Calculated properties

According to PBE, Ag6 In1 Sn1 (space group Pmm2, #25) has a density of states within about 0.4 eV of the Fermi level of 0.308 states/eV per atom.

According to PBE, the La$_\text{Ca}$ defect in C15 CaAl$_2$ (space group Fd$\bar{3}$m, #227) (La doping level: 6.25%) has a density of states within about 0.4 eV of the Fermi level of 0.540 states/eV per atom.